Computed values

Formula, Method, Remark, Result
Ta0.51Si0.49O2.255 glass, r²SCAN with HSE06's shift, a learned potential made the glass, calculated Tauc gap 5.05 eV; refractive index at 633 nm 1.762
Al0.54Ta0.3Nb0.16O1.96 glass, r²SCAN with HSE06's shift, a learned potential made the glass, calculated Tauc gap 4.67 eV; refractive index at 633 nm 1.911
Ge0.42Sb0.2Te0.38 glass, r²SCAN with HSE06's shift, "a learned potential made the glass; this method failed a lab check: Tauc gap, between like materials", calculated Tauc gap 0.264 eV
Hf0.45La0.39Zr0.16O1.805 glass, r²SCAN with HSE06's shift, a learned potential made the glass, calculated Tauc gap 5.40 eV; refractive index at 633 nm 2.079
Si0.78Al0.22O1.89 glass, r²SCAN with HSE06's shift, a learned potential made the glass, calculated Tauc gap 6.90 eV; refractive index at 633 nm 1.499
amorphous Si54Al46 oxynitride with 45% N, r²SCAN with HSE06's shift, a learned potential made the glass, calculated Tauc gap 5.00 eV; refractive index at 633 nm 1.816
As0.39Te0.13Se0.48 glass, r²SCAN with HSE06's shift, "a learned potential made the glass; this method failed a lab check: Tauc gap, between like materials", calculated Tauc gap 1.25 eV
Si0.85P0.09Ba0.06O1.985 glass, r²SCAN with HSE06's shift, a learned potential made the glass, calculated Tauc gap 7.21 eV; refractive index at 633 nm 1.477
In0.77Si0.17Ge0.06O1.615 glass, r²SCAN with HSE06's shift, a learned potential made the glass, calculated Tauc gap 2.52 eV; refractive index at 633 nm 1.988
"HfLaOxNy glass (Hf:La = 82:18, O:N = 89:11)", r²SCAN with HSE06's shift, a learned potential made the glass, calculated Tauc gap 4.27 eV; refractive index at 633 nm 2.161
Ta0.57Bi0.43O2.07 glass, r²SCAN with HSE06's shift, a learned potential made the glass, calculated Tauc gap 4.07 eV; refractive index at 633 nm 2.254
P0.13Te0.87 glass, r²SCAN with HSE06's shift, "a learned potential made the glass; this method failed a lab check: Tauc gap, between like materials", calculated Tauc gap 0.515 eV